Computed values

Ir(acac)3(s) (molecular crystal, space group P21/c, 4 formula units per primitive cell, hypothetical packing copied from the Cr analogue) was studied in rev-vdW-DF2, where its average Ir–O bond length equals 2.021 angstrom, its nearest O–H distance between neighboring molecules equals 2.29 angstrom, its nearest C–H distance between neighboring molecules equals 2.75 angstrom, its shortest intermolecular H···H distance equals 2.20 angstrom and its nearest Ir–C distance between neighboring molecules equals 4.34 angstrom.